Calculated properties

r2SCAN meta-GGA gives tetragonal SnRu2Sc3 [P4/mmm] a formation energy of -0.7 eV/atom.
r2SCAN+rVV10 gives orthorhombic MnAcCsSe3 [Cmcm] a mean electron effective mass of 3.10 m_e.
r2SCAN meta-GGA predicts that cubic Bi2Pd6P [Fm-3m] has an interband ε2 (3 eV) of 11 and an interband ε2 (5 eV) of 8.5.
r2SCAN+U predicts that orthorhombic CoFr3F7 [Pbam] has a Curie temperature of 0.090 K, a mean field temperature of 0.29 K and a Curie Weiss temperature of 0.28 K.
r2SCAN+rVV10 gives triclinic C15H8FNO2 [P-1] a nearest neighbours (H–N) of 1.04 Å, a nearest neighbours (C–H) of 1.08 Å, a nearest neighbours (C–O) of 1.24 Å, a nearest neighbours (C–F) of 1.35 Å, a nearest neighbours (C–C) of 1.37 Å and a nearest neighbours (C–N) of 1.37 Å.
r2SCAN+rVV10 gives tetragonal AuY2Sb4 [P-4m2] a plasma frequency of 5.19 eV, a rms Fermi velocity of 8.42 ×10⁵ m/s, a resistivity times mean free path of 16.8 ×10⁻¹⁶ Ω m², a lowest plasma frequency of 2.78 eV, a highest plasma frequency of 6.05 eV and a resistivity times mean free path along best axis of 12.8 ×10⁻¹⁶ Ω m².
r2SCAN meta-GGA gives orthorhombic Nb3Hf2Ge4 [Pnma] (remark: metallic, and in good metals electrons carry most of the heat) a bulk over shear modulus of 1.80, a longitudinal sound speed of 5.47 km/s, a transverse sound speed of 3.09 km/s, a mean sound speed of 3.44 km/s, a Debye temperature of 395 K and a minimum lattice thermal conductivity of 0.97 W/(m K).
r2SCAN meta-GGA gives tetragonal Zn4Pt4Mg5 [I4/m] a volume of 17 Å³/atom.
r2SCAN with spin–orbit coupling gives rhombohedral V2PTe2 [R-3m] a magnetic anisotropy constant of 0.48 MJ/m³ and a magnetic anisotropy energy of 0.16 meV per magnetic atom.
r2SCAN+U predicts that monoclinic CrMnY2O6 [P21/c] has a bulk modulus of 193 GPa.
r2SCAN meta-GGA predicts that rhombohedral Sr2RbIO6 [R-3] has a mean electron effective mass of 0.59 m_e.
r2SCAN+rVV10 gives monoclinic AuTlBr2 [C2/m] an electron mass (at 6° from the normal to the bc plane) of 0.28 m_e, an electron mass (along b) of 1.0 m_e and an electron mass (at 6° from c) of 2.2 m_e.
r2SCAN meta-GGA gives SmDy2YN4 [P2/m] (remark: 4f levels left out) an energy above hull of 10 meV/atom and a density of 8.58 g/cm³.
r2SCAN+rVV10 gives tetragonal AlGaMgTe4 [I-4] a nearest neighbours (Al–Te) of 2.63 Å, a nearest neighbours (Ga–Te) of 2.64 Å and a nearest neighbours (Mg–Te) of 2.79 Å.
HSE06 hybrid DFT gives monoclinic MnTlNaBr4 [P21/m] a computed least direct gap of 4.56 eV and a computed band gap with spin-orbit coupling of 4.15 eV.
r2SCAN meta-GGA predicts that orthorhombic FeMn3 [Pmmm] has a states at the Fermi level per eV per atom of its element (Mn 3d) of 0.44 and a states at the Fermi level per eV per atom of its element (Fe 3d) of 0.71.
r2SCAN meta-GGA gives Pd7Cu4Zn [P-3m1] a mean Bader basin volume (Pd) of 15.6 Å³, a mean Bader basin volume (Cu) of 11.1 Å³ and a mean Bader basin volume (Zn) of 10.6 Å³.
r2SCAN meta-GGA gives tetragonal RuMg2Sc2 [I4/mmm] a width of hyperbolic range of 0.00 eV and a mean interband ε2 from 800 to 2500 nm of 34.
r2SCAN meta-GGA gives monoclinic GaLiTeS [Cc] an electron density of states mass of 0.87 m_e, an effective density of conduction states at 300 K of 2e+19 per cm³, a distance to the next conduction band of 0.16 eV, a hole mass of 1.0 m_e, a hole density of states mass of 2.4 m_e and an effective density of valence states at 300 K of 9.1e+19 per cm³.
r2SCAN meta-GGA gives hexagonal WZr2B6 [P6/mmm] a computed band gap with spin-orbit coupling of 0.00 eV.
r2SCAN meta-GGA predicts that Ac3Pa2N5S2 [I4/mmm] has a nearest neighbours (Pa–N) of 2.22 Å, a nearest neighbours (Ac–N) of 2.85 Å and a nearest neighbours (Pa–S) of 2.87 Å.
r2SCAN with spin–orbit coupling gives monoclinic IrBi2S4Br [C2/m] a r2SCAN gap with the coupling of 0.81 eV.
r2SCAN meta-GGA gives orthorhombic Pb2AgK [Cmcm] a field gradient Vzz (Pb) of 15.4 ×10²¹ V/m² and a field gradient's asymmetry (Pb) of 0.34.
r2SCAN+rVV10 shifted to the HSE06 gap gives monoclinic UBi2Na3Te6 [C2/m] a refractive index at 589 nm (perpendicular to the ab plane) of 3.13, a refractive index at 589 nm (at 24° from b) of 3.46 and a refractive index at 589 nm (at 24° from a) of 3.49.
r2SCAN meta-GGA gives rhombohedral Zn17ScLa [R3m] a mean interband ε2 from 800 to 2500 nm of 50.
r2SCAN meta-GGA gives hexagonal Ga2Ni4ZrHf [P-6m2] a states at the Fermi level of 0.60 per eV per atom.
r2SCAN meta-GGA gives tetragonal Ru3FeTa4 [I4/mmm] a mean Bader basin volume (Ta) of 13.9 Å³, a mean Bader basin volume (Fe) of 13.2 Å³ and a mean Bader basin volume (Ru) of 18.3 Å³.
r2SCAN meta-GGA gives tetragonal SnPtBaSi2 [I4mm] a plasma frequency of 4.76 eV, a rms Fermi velocity of 7.49 ×10⁵ m/s, a resistivity times mean free path of 17.0 ×10⁻¹⁶ Ω m², a lowest plasma frequency of 3.70 eV, a highest plasma frequency of 5.21 eV and a resistivity times mean free path along best axis of 14.5 ×10⁻¹⁶ Ω m².
r2SCAN meta-GGA gives monoclinic AgSb [C2/m] a colour CIELAB (L*) of 77, a colour CIELAB (a*) of -1, a colour CIELAB (b*) of -4 and a colour CIELAB (C*) of 4.
r2SCAN meta-GGA predicts that tetragonal AlCaSi [I41md] has a resistivity times mean free path along worst axis of 22.8 ×10⁻¹⁶ Ω m².
r2SCAN meta-GGA predicts that tetragonal Ga4ZnNi3La2 [P-4m2] has an elastic constant (C11) of 159 GPa, an elastic constant (C12) of 49.3 GPa, an elastic constant (C13) of 92.3 GPa, an elastic constant (C33) of 115 GPa, an elastic constant (C44) of 37.2 GPa and an elastic constant (C66) of 9.2 GPa.
r2SCAN meta-GGA gives orthorhombic PtRuFeTa [Pmmm] a formation energy of -0.4 eV/atom.